Q: What does hybrid DFT (HSE06) give for a vacant O site in orthorhombic hafnium(IV) oxide (HfO2) in #29 (O site type: 4 × Hf at mean 2.18 Å, spin polarization 1 μB at q = -1 and 0 μB at q = -2)?
A: The mass-weighted lattice relaxation ΔQ between the -1 and -2 charge states is 2.53 amu^½ Å and the maximum ionic displacement between the -1 and -2 charge states is 0.13 Å.